DFT results

Q: What does LAK on r2SCAN geometries give for interstitial H (charge 0; as H on metal; nearest metals Zn at 1.7 Å, Zn at 1.7 Å, Ga at 3.0 Å, Zn at 3.3 Å and In at 3.4 Å) in low-density a-InGaZnO4 model with ρ = 5.53 g·cm⁻³ (remark: not checked against measurements; a learned potential made the glass; the structure isn't a minimum in HSE06; this form is never the stable one in HSE06)?
A: The rms width of the whole ESR spectrum from In, Ga and H hyperfine coupling is 11.6 mT, the standard deviation σ of the entire In, Ga and H hyperfine pattern in ESR after removing the nucleus with the largest contribution is 5.0 mT and the normalized participation ratio of the spin density (~170-atom cell) is 0.059.

Q: What does ωB97M-V//ωB97X-D3(BJ) give for the dissociation of an isolated MoSF molecule into MoF and S⁻ upon capture of a free electron (remark: not checked against measurements)?
A: The 0 K thermochemical limit for the reaction is 2.31 eV.

Task: estimate the optB88-vdW//rev-vdW-DF2 result for the reaction SiH3Cl* → SiH2Cl* + H* on Si-terminated tetragonal MoSi2(112) precovered with 14.5 F per nm² (1.24 nm² cell) (remark: the same calculation in rev-vdW-DF2 missed its lab check on clean surfaces' barriers; the surface itself rearranges; the layer rearranges into a higher form than its reference, and a lower one may exist; the layer has a lower arrangement that the search missed; may include a further rebuilding of the surface).
Answer: activation barrier for the back reaction starting from separately adsorbed products 1.41 eV

Q: What does r2SCAN give for oxygen vacancy (V_O) in the vicinity of the Al2O3/GaN(0001) interface (2.7 Å inside the a-Al2O3 layer, measured from interface 1 with the Ga-face (0001) of GaN, site bonded to 3 Al atoms) (remark: one site in one model; shallow levels aren't counted; includes a wider rearrangement of the stack; a lower structure may be missing)?
A: The charge state stable throughout the band gap of GaN is 2 e.

Q: What does r2SCAN ΔSCF give for a Ga atom (neighbours O at 1.83, 1.87 and 1.89 Å; H at 1.60 Å; nearest metal Ga at 3.14 Å; 1.6 Å from the defect) at interstitial H (charge -1; as H on metal; nearest metals Ga at 1.6 Å, In at 2.1 Å, Ga at 2.9 Å, Ga at 3.3 Å and Ga at 3.7 Å) in amorphous InGaZnO_x (In/Ga/Zn molar ratio 2/1/1) (remark: not checked against measurements; a learned potential made the glass; usually not the lowest form at this charge; includes a lasting rearrangement of the glass; without the cell's charged background, about 0.2 eV higher per unit of positive charge)?
A: The core-electron binding energy shift ΔCEBE of Ga 2p from the Ga mean in the defect-free film is -0.32 eV.

Q: What does optB86b-vdW give for an antiparallel SnS2/GaS heterobilayer with AbbA CbA stacking (SnS2 on top) (stacking listed bottom to top, anions in uppercase, layers strained to a common in-plane lattice constant) (remark: not checked against measurements)?
A: The valence band edge E_v relative to the vacuum above the top surface is -6.292 eV and the E_C − E_vac,top is -5.332 eV.

Task: estimate the HSE06 result for the B_Al–V_Al complex in wurtzite aluminum nitride in P63mc, no. 186 (charge 0, spin 3/2, about C1 symmetry, nucleus: Al with 4 N at 1.86 to 1.91 Å, 5.28 Å from the atom with the most spin) (remark: the sign means little, as η is near 1).
Answer: ²⁷Al C_Q -2.73 MHz and electric field gradient asymmetry parameter 0.91

Q: What does rev-vdW-DF2 give for the band of the rock of CH3 bonded to N (mixed with the antisymmetric N-C stretch of CH3 bonded to N; the 2nd highest in wavenumber of 3 such; 10 modes per cell) at the reacting site after the step N-H* + Hf(NMe2)4 → N-Hf(NMe2)3* + HNMe2 on NH2/NH-terminated β-Si3N4(0001) (6.0 NH2 nm⁻², 6.0 NH nm⁻²) (A_cell = 1.5 nm²) (remark: not checked against measurements; the product may have lower forms)?
A: The infrared band strength per cell for out-of-plane polarisation is 9.2 km/mol.

Q: What does ωB97X-D3(BJ) give for gaseous Ge(OH)(acac)⁺ (doublet, cation of: (acetylacetonato)(hydroxo)germanium)?
A: The zero-point vibrational energy (ZPVE) is 3.462 eV.

Task: estimate the r2SCAN+rVV10 result for rocksalt-structured Al0.75Sc0.25N with substitutional La at a cation fraction of 8.33% (zero stress, one Al32Sc12La4N48 special quasirandom structure (SQS)).
Answer: effective coordination number of aluminum 5.0, mean Al bond length 2.021 Å, effective coordination number of scandium 5.3, mean Sc bond length 2.177 Å, effective coordination number of lanthanum 5.6 and mean La bond length 2.419 Å

Task: estimate the r2SCAN result for tetragonal (P42/nmc) HfO2 (clamped to the polar phase's (101) plane at +2% biaxial strain, in its own lowest orientation) (remark: not checked against measurements; the tetragonal cell is distorted, and is tetragonal only on average).
Answer: shortest lattice parameter of the pseudocubic cell 5.051 Å, middle pseudocubic lattice parameter 5.130 Å and pseudocubic long-axis length 5.199 Å

Q: What does r2SCAN give for In dopant at an Si lattice site, 1/2⟨110⟩{001} Lomer edge dislocation, in silicon in Fd-3m, no. 227 (Burgers vector 1/2⟨110⟩, line along ⟨110⟩, glide plane (001), core structure: 5/7 ring, one defect per 15.4 Å of line) (remark: the crystal between the cell's cores is strongly sheared)?
A: The shortest interatomic distance to In at the core in charge state -1 is 2.6 Å, the Löwdin charge on In at the dislocation core in charge state -1 is -0.03 e, the lowest-energy site to core center distance (q = -1) is 3.0 Å and the Voronoi excess volume, before segregation, of its most favourable core site at charge -1 is 20.7 %.

Task: estimate the harmonic transition-state theory on optB88-vdW//rev-vdW-DF2 result for the reaction CH3NC(CH3)NC* + O* → CH2NC(CH3)NC* + OH* on Rh(111) (remark: the same calculation in rev-vdW-DF2 missed its lab check on barriers).
Answer: log10 of the forward rate coefficient in s⁻¹ per surface site at 200 °C, for unit coverages of the reactants -1.1, log10 of the forward rate coefficient in s⁻¹ per surface site at 300 °C, for unit coverages of the reactants 1.2, log10 of the forward rate coefficient in s⁻¹ per surface site at 400 °C, for unit coverages of the reactants 2.9 and log10 of the site-normalized backward rate constant in s⁻¹ at unit coverages, 300 °C 2.7

Task: estimate the LAK + Landauer transport result for the Σ5 (310)[001] symmetric tilt grain boundary in rock-salt ZrN (remark: the same calculation in r2SCAN missed its lab check on pure metals' clean boundaries).
Answer: AR 1.32 fΩ m², mean electron reflection probability 58.9 % and area-normalized Landauer conductance 0.4469 ×10¹⁵ S/m²

Task: estimate the r2SCAN-D4//ωB97X-D3(BJ) result for electron-impact ion-pair formation from gas-phase TiHF giving TiF⁺ and H⁻ (remark: not checked against measurements).
Answer: 0 K thermochemical limit for the reaction 9.20 eV

Q: What does r2SCAN give for the point defect Mg_i in YAG garnet (remark: a lower state may be missing)?
A: The unpaired electron count at charge +2 is 0.0 and the unpaired electron count at charge +1 is 1.

Q: What does ωB97M-V/SMD//B3LYP-D4 give for the second transition state in the aqueous cleavage of the Si-N bond of Si(OSiH3)3-NHSiH3 (a cluster model of silicon oxynitride) by OH⁻ (3 further explicit waters, etchant at 1 mol/L, associative path; at this point: H transfer)?
A: The Si(central)–N(leaving) Wiberg index is 0.50, the intrinsic atomic orbital (IAO) charge on the Si center is 1.81 e and the IAO charge on the leaving N is -1.04 e.

Task: estimate the transition-state theory on r2SCAN+rVV10 result for the reaction MoCl5 → MoCl4* + Cl* at a full inhibitor layer of p-toluidine (bound by toluidine → C7H8N* + ½ H2; 2.0 per nm²), less one molecule per cell, on bare Mo(110) (1.54 nm² cell, gas at 10 Pa) (remark: not checked against measurements; an upper limit; with estimated vibrations).
Answer: decadic logarithm of the reaction probability per incident molecule at 400 °C 0.0

Q: What does ωB97M-V//r2SCAN+rVV10 give for atomic Cl adsorbed on α-cristobalite SiO2(101) with 4.9 NH2 per nm² (coverage of 0.61 nm⁻²) (remark: not checked against measurements; the surface is metastable, as it has a lower form)?
A: The E_slab+ads − E_slab − E_ads,free is -0.60 eV and the adsorption energy referenced to half a gas-phase Cl2 molecule is 0.65 eV.

Q: What does PBEsol give for Sc3PbB in Pm-3m, no. 221 (DFT-r2SCAN optimised crystal structure)?
A: The ballistic conductance per unit area across the (001) plane is 0.128 ×10¹⁵ S/m², the ballistic conductance per unit area across the (110) plane is 0.127 ×10¹⁵ S/m² and the ballistic conductance per unit area across the (111) plane is 0.130 ×10¹⁵ S/m².

Task: estimate the PBE0-D3(BJ)//ωB97X-D3(BJ) result for electron-impact ion-pair formation from gas-phase CBr2I2 giving CBr2I⁺ and I⁻ (remark: not checked against measurements).
Answer: 0 K thermochemical limit for the reaction 6.27 eV

Q: What does RPBE-D3//r2SCAN+rVV10 give for F2 adsorbed on a free monolayer of MoS2, with one top S in 16 missing (coverage 0.72 per nm², reacted: split into 2 × F (on Mo), 1 F-F bond opened) (remark: not checked against measurements)?
A: The reactive adsorption energy E_ads vs. gas-phase adsorbate (more negative = stronger binding) is -4.10 eV.

Q: What does harmonic transition-state theory on optB88-vdW//rev-vdW-DF2 give for the reaction C6H6* → CHCHCHCHCHCH* on Al-terminated γ-TiAl(110) (remark: the same calculation in rev-vdW-DF2 missed its lab check on barriers)?
A: The log10(k_f/s⁻¹) at 200 °C is -3.6, the log10(k_f/s⁻¹) at 300 °C is -1.2, the log10(k_f/s⁻¹) at 400 °C is 0.6, the 300 °C reverse rate constant, log10(k/s⁻¹) is 3.8 and the log10 of the reactive sticking probability at 300 °C is -11.7.

Q: What does rev-vdW-DF2 on r2SCAN+rVV10 geometries give for one Ti adatom on free-standing monolayer 1H-MoS2 with two S vacancies, one per face at the closest possible separation, under 6% biaxial tensile strain (remark: the same calculation in r2SCAN+rVV10 missed its lab check; the saddle is unconfirmed)?
A: The saddle-point energy for permeation relative to the free atom is -4.82 eV and the transition-state energy for passing through the sheet, relative to an adatom on the pristine sheet is -1.51 eV.